Computed values

When Cd2Mg4Se3S3 in P1 is calculated with M06-SX, the calculated band gap is 3.23 eV.
We ran r2SCAN+D3(BJ) on BeNa2F4 in I-42m and found that its calculated band gap is 7.76 eV.
When hexagonal Lu6PtIn2 in P-62m is calculated with r2SCAN, the DOS within ~0.2 eV of EF is 1.043 states/eV per atom.
We ran PBEsol+DMFT on trigonal Ta2W3Mo4 in P-3m1 and found that its calculated band gap is 0.00 eV.
We ran r2SCAN on triclinic Tl2GeSe3 in P-1 ((001) biaxial strain, ε = +0.75%) and found that its harmonic mean of the directional hole effective masses is 0.699 mₑ, its strain energy per atom is 0.170 meV/atom and its mean in-plane stress σ∥ (positive = tensile) is 0.188 GPa.
We ran PBEsol on orthorhombic Au2AlF5 in Immm and found that its volume per atom is 13.1 A^3/atom.
When CSe2 in P42/mnm is calculated with HSE06 (remark: doubtful), the electron effective mass is 1.06 mₑ.
We ran GW (G0W0@PBEsol) on tetragonal calcium titanium oxide in P4mm and found that its calculated band gap is 4.12 eV. Experimentally, CaTiO3 (Pnma) has a band gap of 3.4 eV (n-type).
When tetragonal Pt6NiBi in P4/mmm is calculated with PBEsol, the DOS within ~0.2 eV of EF is 1.379 states/eV per atom, the spin polarization near the Fermi level is -45.10 %, the Hill-averaged shear modulus GH is 50.11 GPa, the Hill Young's modulus EH is 139.7 GPa, the second-order elastic constant C11 is 275.7 GPa and the second-order elastic constant C12 is 209.6 GPa.
We ran MS1 on Pb2HfTiO6 in Fm-3m and found that its calculated minimum vertical band gap is 2.750 eV.
We ran r2SCAN on MgZrPt4Ga2 in Amm2 and found that its volume per atom is 16.5 A^3/atom.
We ran r2SCAN on RaCaScPO6 in F-43m and found that its volume per atom is 11.7 A^3/atom.